Computed values

* the gas-phase reaction SiMe3(OH) → SiMe3 + OH: PBE0-D3(BJ) r(Si-O), leaving ligand, reactant geometry 1.661 Å, total bond order to the leaving ligand (Wiberg-Mayer analysis) 0.79, reciprocal of the compliance constant of the bond that breaks 433 N/m, Bader charge of the leaving ligand in the reactant -0.83 e, electronic dissociation energy to unrelaxed fragments 534 kJ mol⁻¹
* the gas-phase reaction SiF3(OCH2CF3) → SiF3 + OCH2CF3: PBE0-D3(BJ) r(Si-O), leaving ligand, reactant geometry 1.606 Å, total bond order to the leaving ligand (Wiberg-Mayer analysis) 0.80, reciprocal of the compliance constant of the bond that breaks 532 N/m, Bader charge of the leaving ligand in the reactant -0.81 e, electronic dissociation energy to unrelaxed fragments 514 kJ mol⁻¹
* gas-phase reaction Si(NMe2)3(OSiH3) → Si(NMe2)3 + OSiH3: PBE0-D3(BJ) r(Si-O), leaving ligand, reactant geometry 1.648 Å, total bond order to the leaving ligand (Wiberg-Mayer analysis) 0.72, reciprocal of the compliance constant of the bond that breaks 425 N/m, Bader charge of the leaving ligand in the reactant -0.84 e, electronic dissociation energy to unrelaxed fragments 579 kJ mol⁻¹
* gas-phase reaction SiH3(dmae) → SiH3 + dmae, dmae: 2-dimethylaminoethoxo: PBE0-D3(BJ) r(Si-O), leaving ligand, reactant geometry 1.655 Å, r(Si-N), leaving ligand, reactant geometry 2.662 Å, total bond order to the leaving ligand (Wiberg-Mayer analysis) 0.88, reciprocal of the compliance constant of the bond that breaks 407 N/m, Bader charge of the leaving ligand in the reactant -0.79 e, electronic dissociation energy to unrelaxed fragments 478 kJ mol⁻¹
* gas-phase reaction Si(OH)2 → Si(OH) + OH: PBE0-D3(BJ) r(Si-O), leaving ligand, reactant geometry 1.663 Å, total bond order to the leaving ligand (Wiberg-Mayer analysis) 0.91, reciprocal of the compliance constant of the bond that breaks 418 N/m, Bader charge of the leaving ligand in the reactant -0.83 e, electronic dissociation energy to unrelaxed fragments 519 kJ mol⁻¹
* gas-phase reaction SiCl3(OH) → SiCl3 + OH: PBE0-D3(BJ) r(Si-O), leaving ligand, reactant geometry 1.616 Å, total bond order to the leaving ligand (Wiberg-Mayer analysis) 0.81, reciprocal of the compliance constant of the bond that breaks 520 N/m, Bader charge of the leaving ligand in the reactant -0.80 e, electronic dissociation energy to unrelaxed fragments 527 kJ mol⁻¹
* gas-phase reaction SiCl4(OH2) → SiCl4 + H2O: PBE0-D3(BJ) (remark: a ligand is only loosely held) r(Si-O), leaving ligand, reactant geometry 3.610 Å, total bond order to the leaving ligand (Wiberg-Mayer analysis) 0.00, Bader charge of the leaving ligand in the reactant 0.00 e, electronic dissociation energy to unrelaxed fragments 9 kJ mol⁻¹
* gas-phase reaction SiF3(OMe) → SiF3 + OMe: PBE0-D3(BJ) r(Si-O), leaving ligand, reactant geometry 1.596 Å, total bond order to the leaving ligand (Wiberg-Mayer analysis) 0.83, reciprocal of the compliance constant of the bond that breaks 564 N/m, Bader charge of the leaving ligand in the reactant -0.79 e, electronic dissociation energy to unrelaxed fragments 517 kJ mol⁻¹
* gas-phase reaction SiBr(OMe)3 → SiBr(OMe)2 + OMe: PBE0-D3(BJ) r(Si-O), leaving ligand, reactant geometry 1.613 Å, total bond order to the leaving ligand (Wiberg-Mayer analysis) 0.79, reciprocal of the compliance constant of the bond that breaks 516 N/m, Bader charge of the leaving ligand in the reactant -0.81 e, electronic dissociation energy to unrelaxed fragments 499 kJ mol⁻¹
* gas-phase reaction Si(NMe2)2(OH)2 → Si(NMe2)2(OH) + OH: PBE0-D3(BJ) r(Si-O), leaving ligand, reactant geometry 1.651 Å, total bond order to the leaving ligand (Wiberg-Mayer analysis) 0.76, reciprocal of the compliance constant of the bond that breaks 440 N/m, Bader charge of the leaving ligand in the reactant -0.83 e, electronic dissociation energy to unrelaxed fragments 554 kJ mol⁻¹
* the gas-phase reaction SiCl3(OCH2CF3) → SiCl3 + OCH2CF3: PBE0-D3(BJ) r(Si-O), leaving ligand, reactant geometry 1.616 Å, total bond order to the leaving ligand (Wiberg-Mayer analysis) 0.77, reciprocal of the compliance constant of the bond that breaks 504 N/m, Bader charge of the leaving ligand in the reactant -0.81 e, electronic dissociation energy to unrelaxed fragments 480 kJ mol⁻¹
* gas-phase reaction SiMe3(OiPr) → SiMe3 + OiPr: PBE0-D3(BJ) r(Si-O), leaving ligand, reactant geometry 1.653 Å, total bond order to the leaving ligand (Wiberg-Mayer analysis) 0.77, reciprocal of the compliance constant of the bond that breaks 441 N/m, Bader charge of the leaving ligand in the reactant -0.83 e, electronic dissociation energy to unrelaxed fragments 487 kJ mol⁻¹
* gas-phase reaction Si(OH)(OtBu)3 → Si(OH)(OtBu)2 + OtBu: PBE0-D3(BJ) r(Si-O), leaving ligand, reactant geometry 1.624 Å, total bond order to the leaving ligand (Wiberg-Mayer analysis) 0.79, reciprocal of the compliance constant of the bond that breaks 487 N/m, Bader charge of the leaving ligand in the reactant -0.82 e, electronic dissociation energy to unrelaxed fragments 521 kJ mol⁻¹